- 4H-SiC (P63mc), Cd on Si's site, in its lowest form at each charge: r²SCAN (remark: its two charges lie on unlike sites or axes; not checked against measurements) charge-state transition level (-/2-) referenced to the VBM 1.20 eV, shift per unit pressure of the (-1/-2) defect level measured from the valence band edge, ET − EV 6 meV/GPa, shift per unit pressure of the (-1/-2) trap depth measured from the conduction band edge, EC − ET -4 meV/GPa
- F_O in amorphous In-Ga-Zn-O (In:Ga:Zn = 3:2:1), first coordination shell of the O site before defect formation: Ga 1.88 Å, Zn 1.98 Å, In 2.36 Å, In 2.58 Å: r²SCAN (remark: a learned potential made the glass; not checked against measurements; one site in one model) energy change on filling the oxygen vacancy from ½F2 (charge 0 before and +1 after, Fermi level at the conduction band edge, negative if favourable) -5.20 eV, energy change on filling the oxygen vacancy from ½F2 (charge +2 before and +1 after, Fermi level at the conduction band edge, negative if favourable) -4.86 eV
- AlI(a) → Al(a) + I(a) dissociation step on the Mo(110) facet: harmonic transition-state theory on r²SCAN+rVV10//rev-vdW-DF2 (remark: the same calculation in rev-vdW-DF2 missed its lab check on barriers) 200 °C forward rate constant, log10(k/s⁻¹) 12.1, 300 °C forward rate constant, log10(k/s⁻¹) 12.1, 400 °C forward rate constant, log10(k/s⁻¹) 12.1, log10(k_rev/s⁻¹) at 300 °C, per site at unit coverages 7.8, base-10 logarithm of the reactive sticking coefficient at 300 °C 0.0
- an antiparallel bilayer of PtS2 in AbC CbA stacking, sites lettered from the bottom, anions in capitals: rev-vdW-DF2 (remark: not checked against measurements; sensitive to the choice of valence shells) stacking energy ΔE_stack relative to the AbC AcB registry 107.45 meV per unit cell, interlayer distance between facing atomic planes 3.660 Å